Simulation summary

half-Heusler TaFeSb in F-43m
functional: LDA
volume per atom: 17 A^3/atom

W7Mo in P-4m2, -1% uniaxial strain along [110]
functional: GFN1-xTB (tight binding)
volume per atom: 18 A^3/atom

Hg3 S1 Se1 Te1 in P3m1
functional: TPSS
volume per atom: 31 A^3/atom

Hf1 Si2 Ti1 in Pmmm
functional: GGA-PBEsol
volume per atom: 16 A^3/atom